Relaxed structures from a DFT study of Ca on Al's site at the threading edge (a-type) dislocation in AlN (P63mc)

They can include metastable forms and reference structures, such as a clean host or a free molecule. Learned potentials proposed many of the starting structures, and made any amorphous part.

The defect in the dipole's cell (Al339CaN340, charge -1), relaxed in r2SCAN:
680
Lattice="26.4386 0 -0.0002 1.6211 26.9622 -0.0001 0 0 9.9566" pbc="T T T"
Al 20.941 19.046 0.003
Al 23.446 19.024 0.007
Al 20.383 21.892 0.013
Al 23.941 21.866 0.008
N 8.98 9.051 1.823
N 22.189 16.233 1.844
N 18.922 0.212 1.9
N 22.186 0.186 1.899
N 15.631 0.348 1.9
N 25.474 0.269 1.899
N 2.357 0.43 1.898
N 12.31 0.546 1.901
N 5.692 0.59 1.899
N 9.001 0.651 1.9
N 20.569 2.838 1.897
N 0.634 2.946 1.898
N 17.328 2.909 1.898
N 23.805 2.851 1.897
N 3.953 3.104 1.899
N 14.041 3.063 1.901
N 7.323 3.3 1.903
N 10.684 3.278 1.903
N 19.008 5.526 1.895
N 22.188 5.492 1.894
N 25.377 5.537 1.895
N 15.807 5.637 1.9
N 2.164 5.655 1.9
N 12.532 5.838 1.907
N 5.461 5.866 1.908
N 8.984 6.238 1.933
N 20.659 8.193 1.886
N 23.724 8.194 1.886
N 17.614 8.286 1.886
N 26.776 8.29 1.886
N 3.333 8.473 1.882
N 14.626 8.46 1.883
N 11.751 8.729 1.859
N 6.204 8.756 1.858
N 22.191 10.887 1.877
N 19.21 10.956 1.878
N 25.174 10.953 1.878
N 1.679 11.14 1.879
N 16.271 11.14 1.88
N 4.582 11.378 1.873
N 13.369 11.366 1.874
N 7.482 11.615 1.858
N 10.476 11.609 1.858
N 20.717 13.609 1.868
N 23.664 13.604 1.868
N 17.809 13.817 1.877
N 26.575 13.807 1.876
N 3.046 14.039 1.876
N 14.9 14.039 1.877
N 5.977 14.229 1.873
N 11.975 14.227 1.873
N 8.978 14.302 1.864
N 19.334 16.474 1.87
N 25.047 16.454 1.868
N 1.503 16.705 1.878
N 16.438 16.718 1.879
N 4.451 16.886 1.87
N 13.494 16.892 1.87
N 7.456 16.982 1.875
N 10.495 16.984 1.875
N 20.907 19.133 1.857
N 23.477 19.118 1.858
N 18.082 19.377 1.877
N 26.29 19.353 1.876
N 2.819 19.525 1.883
N 15.117 19.545 1.884
N 5.882 19.628 1.879
N 12.064 19.639 1.879
N 23.928 21.837 1.906
N 20.405 21.858 1.905
N 17.043 22.091 1.898
N 27.309 22.051 1.897
N 4.143 22.214 1.887
N 13.792 22.25 1.888
N 7.373 22.317 1.887
N 10.577 22.331 1.888
N 22.169 24.478 1.903
N 25.489 24.546 1.902
N 18.851 24.592 1.903
N 2.388 24.722 1.897
N 15.527 24.794 1.898
N 5.689 24.887 1.897
N 12.25 24.941 1.898
N 8.977 24.964 1.887
N 8.975 19.681 2.159
Al 22.187 20.663 2.374
Al 18.936 2.018 2.476
Al 22.188 1.989 2.477
Al 25.456 2.067 2.477
Al 2.323 2.22 2.478
Al 15.657 2.151 2.477
Al 5.666 2.391 2.477
Al 12.333 2.351 2.478
Al 8.999 2.464 2.476
Al 20.59 4.634 2.479
Al 23.791 4.646 2.48
Al 0.576 4.738 2.481
Al 17.383 4.706 2.48
Al 3.851 4.891 2.482
Al 14.134 4.857 2.482
Al 7.222 5.094 2.499
Al 10.79 5.069 2.504
Al 19.105 7.322 2.483
Al 22.191 7.287 2.482
Al 25.281 7.331 2.483
Al 1.907 7.446 2.485
Al 16.052 7.431 2.485
Al 4.901 7.632 2.486
Al 13.062 7.61 2.486
Al 7.717 7.935 2.495
Al 10.228 7.913 2.492
Al 20.681 9.983 2.482
Al 23.701 9.984 2.482
Al 17.685 10.082 2.482
Al 26.703 10.085 2.482
Al 3.213 10.273 2.48
Al 14.74 10.263 2.48
Al 6.113 10.532 2.475
Al 11.839 10.512 2.475
Al 8.978 10.754 2.473
Al 19.209 12.739 2.479
Al 22.189 12.664 2.479
Al 25.173 12.735 2.479
Al 1.663 12.939 2.477
Al 16.285 12.941 2.477
Al 4.572 13.168 2.477
Al 13.377 13.16 2.477
Al 7.496 13.372 2.476
Al 10.458 13.367 2.476
Al 20.702 15.372 2.476
Al 23.673 15.365 2.476
Al 17.812 15.612 2.476
Al 26.569 15.598 2.476
Al 3.037 15.837 2.474
Al 14.907 15.84 2.474
Al 5.981 16.015 2.469
Al 11.968 16.014 2.469
Al 8.976 16.086 2.461
Al 22.187 17.963 2.456
Al 24.955 18.236 2.47
Al 19.422 18.261 2.47
Al 1.395 18.499 2.478
Al 16.541 18.515 2.478
Al 4.386 18.675 2.467
Al 13.557 18.683 2.467
Al 7.435 18.764 2.524
Al 10.515 18.767 2.524
Al 18.631 21.115 2.452
Al 25.715 21.084 2.451
Al 2.569 21.297 2.466
Al 15.357 21.32 2.467
Al 5.793 21.414 2.454
Al 12.153 21.427 2.455
Al 8.977 21.475 2.526
Al 23.842 23.637 2.464
Al 20.49 23.658 2.464
Al 27.205 23.834 2.47
Al 17.138 23.88 2.47
Al 4.082 23.996 2.471
Al 13.849 24.037 2.471
Al 7.352 24.103 2.464
Al 10.602 24.118 2.465
Al 22.17 26.295 2.472
Al 18.874 26.401 2.473
Al 25.466 26.352 2.473
Al 2.352 26.512 2.474
Al 15.553 26.594 2.474
Al 5.675 26.676 2.475
Al 12.256 26.737 2.475
Al 8.977 26.757 2.47
N 7.687 7.84 4.346
N 10.261 7.824 4.346
N 8.977 10.721 4.331
N 8.975 16.061 4.345
N 22.186 17.903 4.313
N 19.42 18.225 4.349
N 24.958 18.198 4.347
N 18.935 2.038 4.388
N 22.189 2.01 4.387
N 25.457 2.092 4.386
N 15.655 2.175 4.389
N 2.324 2.252 4.388
N 5.669 2.424 4.392
N 12.328 2.379 4.393
N 8.999 2.492 4.393
N 20.592 4.647 4.383
N 17.388 4.718 4.385
N 23.79 4.661 4.383
N 0.571 4.755 4.384
N 3.845 4.914 4.389
N 14.138 4.875 4.389
N 7.233 5.125 4.396
N 10.771 5.104 4.396
N 19.111 7.318 4.375
N 22.191 7.287 4.375
N 25.276 7.33 4.374
N 1.892 7.438 4.372
N 16.067 7.42 4.373
N 4.868 7.606 4.366
N 13.094 7.584 4.367
N 20.679 9.972 4.369
N 23.703 9.974 4.369
N 17.68 10.064 4.369
N 26.707 10.069 4.369
N 14.737 10.239 4.369
N 3.217 10.251 4.368
N 6.115 10.5 4.356
N 11.836 10.48 4.357
N 22.188 12.647 4.362
N 19.197 12.717 4.364
N 25.184 12.714 4.363
N 1.675 12.915 4.367
N 16.273 12.915 4.367
N 4.583 13.143 4.363
N 13.366 13.134 4.364
N 7.501 13.347 4.351
N 10.451 13.342 4.352
N 20.691 15.342 4.351
N 23.682 15.335 4.35
N 17.803 15.585 4.364
N 26.579 15.573 4.363
N 3.042 15.815 4.366
N 14.902 15.816 4.367
N 5.98 15.993 4.354
N 11.969 15.991 4.355
N 1.384 18.482 4.369
N 16.552 18.496 4.37
N 4.372 18.666 4.362
N 7.412 18.749 4.424
N 13.571 18.671 4.363
N 10.538 18.751 4.424
N 22.182 20.719 4.422
N 18.646 21.121 4.395
N 25.696 21.092 4.395
N 2.552 21.309 4.385
N 15.373 21.328 4.385
N 5.776 21.433 4.364
N 12.171 21.443 4.364
N 8.977 21.514 4.435
N 20.489 23.686 4.391
N 23.841 23.663 4.391
N 17.139 23.905 4.388
N 27.202 23.862 4.387
N 4.078 24.026 4.383
N 7.35 24.136 4.374
N 10.606 24.149 4.374
N 13.852 24.062 4.384
N 22.17 26.317 4.391
N 18.871 26.426 4.39
N 25.467 26.378 4.389
N 2.353 26.545 4.387
N 15.55 26.623 4.389
N 5.678 26.711 4.387
N 8.978 26.788 4.386
N 12.254 26.766 4.387
Al 12.541 5.846 4.942
Al 5.447 5.875 4.941
Al 8.977 6.297 4.864
Al 8.979 8.995 4.944
Al 18.919 0.234 4.964
Al 22.188 0.207 4.964
Al 25.481 0.295 4.964
Al 15.623 0.372 4.963
Al 2.364 0.457 4.964
Al 5.696 0.612 4.961
Al 12.302 0.566 4.962
Al 8.998 0.669 4.96
Al 17.326 2.927 4.964
Al 20.57 2.855 4.965
Al 23.808 2.87 4.965
Al 0.637 2.969 4.963
Al 3.954 3.128 4.961
Al 14.037 3.085 4.961
Al 7.323 3.324 4.954
Al 10.681 3.304 4.954
Al 19.012 5.535 4.964
Al 22.189 5.502 4.965
Al 25.374 5.548 4.964
Al 15.815 5.645 4.96
Al 2.155 5.666 4.959
Al 20.659 8.191 4.968
Al 23.724 8.193 4.968
Al 17.616 8.279 4.968
Al 26.774 8.285 4.968
Al 14.631 8.446 4.967
Al 3.327 8.46 4.967
Al 6.209 8.721 4.958
Al 11.747 8.697 4.958
Al 19.202 10.943 4.97
Al 22.19 10.877 4.97
Al 25.182 10.941 4.97
Al 1.69 11.124 4.967
Al 16.26 11.122 4.967
Al 13.355 11.346 4.964
Al 4.595 11.358 4.964
Al 7.493 11.592 4.962
Al 10.464 11.585 4.962
Al 20.708 13.59 4.97
Al 23.671 13.585 4.97
Al 17.793 13.796 4.967
Al 26.591 13.787 4.967
Al 3.064 14.021 4.965
Al 14.882 14.02 4.965
Al 5.991 14.219 4.961
Al 11.96 14.216 4.961
Al 8.977 14.294 4.96
Al 22.189 16.204 4.965
Al 19.328 16.445 4.965
Al 25.053 16.425 4.966
Al 1.512 16.685 4.968
Al 16.428 16.696 4.967
Al 4.464 16.876 4.967
Al 13.481 16.88 4.967
Al 7.461 16.957 4.963
Al 10.489 16.958 4.963
Al 20.939 19.045 4.981
Al 23.449 19.023 4.984
Al 18.109 19.349 4.975
Al 26.262 19.326 4.974
Al 2.813 19.513 4.968
Al 15.123 19.53 4.968
Al 5.863 19.637 4.966
Al 12.082 19.646 4.967
Al 8.975 19.679 4.955
Al 20.382 21.891 4.991
Al 23.942 21.865 4.986
Al 17.04 22.107 4.968
Al 27.31 22.07 4.968
Al 4.147 22.227 4.963
Al 7.356 22.335 4.964
Al 10.595 22.347 4.963
Al 13.788 22.259 4.963
Al 22.169 24.498 4.965
Al 18.842 24.615 4.965
Al 25.496 24.571 4.965
Al 2.395 24.747 4.965
Al 15.518 24.814 4.964
Al 5.7 24.906 4.961
Al 8.978 24.975 4.962
Al 12.239 24.954 4.96
N 11.751 8.729 6.837
N 6.204 8.755 6.836
N 8.98 9.051 6.801
N 4.582 11.377 6.85
N 7.482 11.614 6.835
N 10.477 11.608 6.836
N 20.717 13.609 6.846
N 23.664 13.604 6.846
N 5.975 14.23 6.844
N 11.977 14.228 6.844
N 8.978 14.297 6.845
N 22.189 16.233 6.822
N 19.334 16.474 6.848
N 25.047 16.454 6.846
N 7.46 16.947 6.831
N 10.49 16.949 6.831
N 20.907 19.133 6.835
N 23.477 19.118 6.835
N 5.852 19.648 6.839
N 12.093 19.659 6.84
N 7.336 22.331 6.846
N 10.614 22.345 6.846
N 18.922 0.212 6.878
N 22.186 0.186 6.877
N 15.631 0.348 6.878
N 25.474 0.27 6.877
N 2.356 0.431 6.875
N 12.311 0.547 6.877
N 5.692 0.591 6.877
N 9.001 0.652 6.879
N 20.569 2.838 6.875
N 0.633 2.946 6.876
N 17.328 2.909 6.876
N 23.805 2.851 6.875
N 3.953 3.104 6.878
N 14.042 3.064 6.878
N 7.323 3.3 6.881
N 10.684 3.278 6.881
N 19.008 5.526 6.873
N 22.188 5.492 6.872
N 25.377 5.537 6.873
N 15.807 5.637 6.878
N 2.164 5.655 6.878
N 12.532 5.838 6.885
N 5.461 5.866 6.886
N 8.984 6.238 6.911
N 20.659 8.194 6.864
N 23.724 8.195 6.864
N 17.614 8.286 6.864
N 26.776 8.29 6.864
N 3.333 8.473 6.86
N 14.626 8.46 6.861
N 22.191 10.887 6.856
N 19.21 10.956 6.857
N 25.174 10.953 6.856
N 1.678 11.14 6.858
N 16.271 11.14 6.858
N 13.369 11.366 6.851
N 17.809 13.817 6.855
N 26.575 13.807 6.854
N 3.046 14.039 6.854
N 14.9 14.04 6.855
N 1.503 16.705 6.856
N 16.438 16.717 6.856
N 4.454 16.889 6.856
N 13.491 16.894 6.856
N 18.083 19.376 6.854
N 26.289 19.353 6.852
N 2.818 19.523 6.854
N 15.118 19.543 6.854
N 8.975 19.684 6.907
N 23.927 21.837 6.883
N 20.406 21.858 6.883
N 17.044 22.091 6.875
N 27.308 22.051 6.874
N 4.138 22.217 6.868
N 13.797 22.252 6.869
N 22.169 24.478 6.881
N 25.489 24.546 6.88
N 18.852 24.592 6.881
N 2.387 24.723 6.874
N 15.528 24.796 6.875
N 5.689 24.89 6.868
N 12.25 24.943 6.869
N 8.977 24.96 6.875
Al 22.187 17.963 7.435
Al 24.955 18.236 7.448
Al 19.422 18.261 7.448
Al 7.397 18.74 7.422
Al 10.552 18.743 7.422
Al 22.187 20.662 7.351
Al 18.632 21.114 7.429
Al 25.714 21.084 7.428
Al 2.566 21.295 7.443
Al 15.36 21.318 7.443
Al 5.785 21.418 7.448
Al 12.161 21.431 7.448
Al 8.977 21.529 7.415
Al 23.842 23.637 7.442
Al 20.491 23.658 7.442
Al 27.205 23.834 7.448
Al 17.138 23.88 7.448
Al 4.081 24 7.447
Al 13.849 24.04 7.448
Al 18.936 2.018 7.454
Al 22.188 1.99 7.454
Al 25.456 2.067 7.455
Al 2.322 2.221 7.456
Al 15.657 2.151 7.455
Al 5.666 2.392 7.456
Al 12.334 2.351 7.455
Al 8.999 2.465 7.455
Al 20.59 4.635 7.457
Al 23.791 4.647 7.458
Al 0.575 4.738 7.459
Al 17.383 4.706 7.458
Al 3.851 4.891 7.461
Al 14.134 4.857 7.46
Al 7.222 5.094 7.477
Al 10.791 5.069 7.482
Al 19.105 7.322 7.461
Al 22.191 7.287 7.461
Al 25.281 7.331 7.461
Al 1.907 7.446 7.463
Al 16.052 7.431 7.463
Al 4.901 7.632 7.464
Al 13.062 7.61 7.464
Al 7.717 7.935 7.473
Al 10.228 7.913 7.47
Al 20.681 9.983 7.46
Al 23.701 9.984 7.46
Al 17.685 10.082 7.46
Al 26.703 10.085 7.46
Al 3.213 10.272 7.458
Al 14.74 10.263 7.457
Al 6.112 10.531 7.453
Al 11.84 10.512 7.452
Al 8.978 10.753 7.45
Al 19.209 12.74 7.458
Al 22.189 12.664 7.457
Al 25.172 12.735 7.458
Al 1.662 12.939 7.456
Al 16.285 12.941 7.456
Al 4.573 13.168 7.453
Al 13.376 13.16 7.453
Al 7.493 13.37 7.453
Al 10.46 13.366 7.452
Al 20.703 15.372 7.454
Al 23.673 15.365 7.454
Al 17.812 15.612 7.455
Al 26.569 15.598 7.455
Al 3.037 15.837 7.455
Al 14.908 15.84 7.455
Al 5.982 16.009 7.459
Al 11.967 16.008 7.459
Al 8.976 16.078 7.454
Al 1.394 18.5 7.455
Al 16.542 18.516 7.455
Al 4.381 18.679 7.46
Al 13.561 18.687 7.46
Al 7.344 24.106 7.456
Al 10.61 24.121 7.457
Al 22.17 26.296 7.45
Al 18.874 26.401 7.451
Al 25.466 26.352 7.451
Al 2.352 26.513 7.452
Al 15.553 26.595 7.451
Al 5.673 26.677 7.452
Al 12.258 26.738 7.451
Al 8.977 26.758 7.452
N 7.191 18.61 9.245
N 10.758 18.613 9.245
N 8.978 21.815 9.245
N 4.867 7.605 9.344
N 13.094 7.583 9.345
N 7.687 7.838 9.324
N 10.261 7.822 9.324
N 20.679 9.972 9.348
N 23.702 9.974 9.347
N 17.681 10.064 9.348
N 26.706 10.068 9.347
N 3.214 10.247 9.346
N 14.739 10.236 9.346
N 6.115 10.496 9.334
N 11.837 10.477 9.335
N 8.977 10.716 9.308
N 22.188 12.646 9.34
N 19.198 12.717 9.342
N 25.183 12.714 9.342
N 1.672 12.913 9.345
N 16.276 12.914 9.346
N 4.575 13.13 9.34
N 13.373 13.122 9.341
N 7.5 13.338 9.329
N 10.452 13.333 9.33
N 20.693 15.341 9.329
N 23.681 15.334 9.328
N 17.808 15.585 9.342
N 26.574 15.572 9.341
N 3.031 15.81 9.343
N 14.914 15.812 9.344
N 5.955 15.944 9.342
N 11.993 15.943 9.342
N 8.975 16.061 9.343
N 22.186 17.903 9.292
N 19.427 18.225 9.327
N 24.952 18.198 9.325
N 1.364 18.482 9.347
N 16.573 18.496 9.348
N 18.935 2.038 9.366
N 22.188 2.01 9.365
N 25.456 2.094 9.364
N 15.656 2.177 9.367
N 2.319 2.258 9.365
N 5.668 2.427 9.37
N 12.332 2.385 9.371
N 9 2.496 9.371
N 20.592 4.647 9.361
N 17.388 4.719 9.363
N 23.79 4.661 9.361
N 0.57 4.757 9.362
N 3.844 4.915 9.367
N 14.14 4.877 9.367
N 7.233 5.125 9.374
N 10.772 5.105 9.374
N 19.111 7.318 9.353
N 22.191 7.287 9.353
N 25.275 7.33 9.353
N 1.891 7.437 9.35
N 16.068 7.42 9.351
N 4.311 18.666 9.351
N 13.632 18.671 9.351
N 22.182 20.719 9.401
N 18.65 21.122 9.373
N 25.692 21.094 9.373
N 2.545 21.312 9.363
N 15.381 21.332 9.363
N 5.781 21.433 9.361
N 12.166 21.443 9.361
N 20.49 23.686 9.369
N 23.84 23.664 9.369
N 17.143 23.907 9.366
N 27.199 23.864 9.365
N 4.072 24.03 9.361
N 13.858 24.066 9.362
N 7.312 24.195 9.362
N 10.643 24.206 9.362
N 22.17 26.317 9.369
N 18.872 26.427 9.368
N 25.466 26.379 9.367
N 2.35 26.547 9.365
N 15.552 26.625 9.367
N 5.665 26.729 9.365
N 8.978 26.8 9.364
N 12.266 26.783 9.365
Al 8.977 6.296 9.842
Al 18.919 0.234 9.942
Al 22.188 0.208 9.942
Al 25.479 0.297 9.942
Al 15.624 0.373 9.941
Al 2.357 0.466 9.943
Al 5.693 0.615 9.938
Al 12.308 0.575 9.941
Al 9.001 0.672 9.937
Al 17.327 2.928 9.942
Al 20.57 2.855 9.943
Al 23.807 2.871 9.943
Al 0.634 2.972 9.942
Al 3.953 3.13 9.939
Al 14.04 3.088 9.939
Al 7.323 3.324 9.933
Al 10.682 3.305 9.932
Al 19.012 5.535 9.942
Al 22.189 5.503 9.943
Al 25.373 5.549 9.942
Al 15.816 5.645 9.938
Al 2.154 5.666 9.937
Al 12.542 5.845 9.92
Al 5.447 5.874 9.919
Al 20.659 8.191 9.947
Al 23.723 8.193 9.946
Al 17.617 8.279 9.946
Al 26.774 8.285 9.946
Al 14.632 8.444 9.945
Al 3.326 8.458 9.945
Al 6.209 8.719 9.936
Al 11.747 8.694 9.936
Al 8.979 8.992 9.922
Al 19.202 10.943 9.948
Al 22.19 10.877 9.948
Al 25.182 10.941 9.948
Al 1.689 11.123 9.945
Al 16.261 11.121 9.945
Al 13.358 11.339 9.943
Al 4.593 11.351 9.943
Al 7.494 11.586 9.94
Al 10.463 11.579 9.94
Al 20.708 13.59 9.948
Al 23.671 13.585 9.948
Al 17.794 13.796 9.945
Al 26.589 13.787 9.945
Al 3.061 14.018 9.942
Al 14.885 14.018 9.942
Al 5.984 14.194 9.946
Al 11.967 14.191 9.946
Al 8.977 14.289 9.937
Al 22.189 16.204 9.943
Al 19.331 16.446 9.943
Al 25.05 16.426 9.944
Al 1.507 16.686 9.945
Al 16.434 16.698 9.945
Al 4.456 16.872 9.936
Al 7.422 16.941 9.93
Al 10.527 16.942 9.93
Al 13.489 16.876 9.936
Al 5.831 19.604 9.931
Al 12.114 19.613 9.931
Ca 8.974 19.706 9.883
Al 17.044 22.109 9.946
Al 27.306 22.072 9.946
Al 4.145 22.229 9.94
Al 13.79 22.26 9.939
Al 7.367 22.39 9.926
Al 10.584 22.401 9.926
Al 22.169 24.499 9.943
Al 18.844 24.617 9.943
Al 25.494 24.572 9.943
Al 2.391 24.749 9.943
Al 15.522 24.816 9.942
Al 5.68 24.93 9.945
Al 8.978 24.983 9.929
Al 12.259 24.978 9.944
Al 18.121 19.35 9.954
Al 26.25 19.327 9.954
Al 2.783 19.517 9.953
Al 15.153 19.534 9.953
